Computed values

* CsCu$_{2}$PaSe$_{4}$ in P2/m: r2SCAN meta-GGA density 5.91 g/cm³, cohesive energy 4.27 eV/atom
* Mg$_{21}$Ti$_{6}$O$_{26}$ in Fm-3m: r2SCAN meta-GGA density 3.98 g/cm³, energy above competing phases 49 meV/atom, cohesive energy 5.44 eV/atom
* Li$_{2}$BeSiC$_{2}$ in I-42d: r2SCAN meta-GGA density 2.51 g/cm³, energy above competing phases 166 meV/atom, cohesive energy 4.54 eV/atom
* Ba4Zn3GeF16 in P1: r2SCAN meta-GGA density 5.01 g/cm³, energy above competing phases 50 meV/atom, cohesive energy 4.60 eV/atom
* Rb$_{2}$Sr$_{2}$Ca$_{5}$ in P4/nmm: r2SCAN+rVV10 density 1.77 g/cm³, energy above competing phases 60 meV/atom, cohesive energy 1.79 eV/atom, states at Fermi level 0.98 per eV per atom
* AlGeTe in R-3m: r2SCAN+rVV10 density 4.49 g/cm³, energy above competing phases -35 meV/atom, cohesive energy 3.77 eV/atom
* BeWN2 in P63mc: r2SCAN meta-GGA density 10.34 g/cm³, energy above competing phases -95 meV/atom, cohesive energy 6.25 eV/atom
* Ca$_{3}$B$_{2}$N$_{4}$ in Cmce: r2SCAN meta-GGA density 2.53 g/cm³, energy above competing phases -68 meV/atom, cohesive energy 5.56 eV/atom [measured: Ca3B2N4 (β, cubic, Im-3m): density 2.511 g/cm³ (calculated from X-ray cell)]